DFT results

Task: estimate the r2SCAN+U result for Ti$_{4}$Mn$_{3}$LaO$_{12}$ (space group Im$\bar{3}$, no. 204).
Answer: calculated energy gap 0.00 eV

Task: estimate the hybrid DFT (HSE06) result for MgSi16O32 (space group P2/m).
Answer: calculated energy gap 3.25 eV